Simulation summary

La2MgPd4Ga3 (P-4m2); DFT-r2SCAN; interband ε2 (0.5 eV): 97; interband ε2 (0.75 eV): 50; interband ε2 (1 eV): 29; interband ε2 (1.25 eV): 19; interband ε2 (1.5 eV): 16; interband ε2 (2 eV): 8.5